Computed values

At the DD-PBE0 on HSE06 geometries level, vanadium at the Ga position in beta-Ga2O3 (charge 0, spin 1, on the Ga site with 6 O at a mean 2.00 Å, about Cs symmetry, nucleus: Ga with 4 O at 1.83 to 1.86 Å, 3.33 Å from the atom with the most spin, mean of 2 alike) (remark: the isotropic part lacks core polarization) shows a ⁶⁹Ga isotropic hyperfine coupling of 18.9 MHz and a ⁶⁹Ga anisotropic hyperfine parameter b (A∥ = a + 2b) of 1.00 MHz.

At the PBEsol on HSE06 geometries level, a V_N-Li_Ga pair in GaN (charge 0, spin 1/2, about Cs symmetry, nucleus: Ga with 4 N at 1.93 to 1.99 Å, 5.27 Å from the atom with the most spin, mean of 2 alike) (remark: this charge is never the stable one; rough, as it's sensitive to the k-mesh; the isotropic part lacks core polarization) shows a ⁶⁹Ga isotropic hyperfine coupling of 34.5 MHz and a ⁶⁹Ga anisotropic hyperfine parameter b (A∥ = a + 2b) of 1.91 MHz.

According to HSE, Co_Ga in GaAs (charge -1, spin 3/2, about Td symmetry, nucleus: Ga with 4 As at 2.45 to 2.46 Å, 8.01 Å from the atom with the most spin, mean of 12 alike) (remark: the isotropic part lacks core polarization) has a ⁶⁹Ga isotropic hyperfine coupling of 2.77 MHz and a ⁶⁹Ga anisotropic hyperfine parameter b (A∥ = a + 2b) of 0.16 MHz.

At the DD-PBE0 on HSE06 geometries level, a Si_Ga-Si_Ga pair in GaP (charge +1, spin 1/2, about C2v symmetry, nucleus: Ga with 4 P at 2.35 to 2.37 Å, 7.66 Å from the atom with the most spin, mean of 2 alike) (remark: rough, as it's sensitive to the k-mesh; the isotropic part lacks core polarization) shows a ⁶⁹Ga isotropic hyperfine coupling of 91.8 MHz and a ⁶⁹Ga anisotropic hyperfine parameter b (A∥ = a + 2b) of 2.56 MHz.